Computed values

When the gas-phase oxidative addition WCp2 + CH3OH → WH(CH3O)Cp2 is calculated with ωB97M-V//ωB97X-D3(BJ) (remark: this method missed its lab check on transition metals' reaction enthalpies; strong spin-orbit coupling is left out), the free enthalpy of reaction ΔrG at 300 °C and 1 bar is -42.5 kJ mol⁻¹ and the free enthalpy of reaction ΔrG at 400 °C and 1 bar is -24.4 kJ mol⁻¹.